Task: estimate the r2SCAN result for GaN in P6_3mc, no. 186 (wurtzite, [0001] tension at a fixed hydrostatic pressure of 4 GPa, other stress components relaxed, stress and strain relative to the hydrostatic state).
Answer: shortest Ga–N bond length at peak stress among bonds present in the unstrained crystal 1.94 Å and maximum Ga–N bond length at peak stress (bonds as defined in the unstrained crystal) 2.24 Å